Simulation summary

With HSE06 on r2SCAN geometries, we obtain for a Ga atom (bonded to 4 O; 2.63 Å from the defect) at an O vacancy holding one H (charge +1; as H on metal; the missing O was bonded to 2 Ga and 2 Zn; nearest metals Zn at 1.6 Å, Zn at 2.2 Å, Ga at 2.3 Å, Ga at 2.6 Å and Ga at 3.5 Å) in amorphous InGaZnO4 (cooled at 3 K/ps) (remark: such values missed their lab check; a learned potential made the glass) a quadrupole interaction constant C_Q of the ⁷¹Ga nucleus of -21.7 MHz.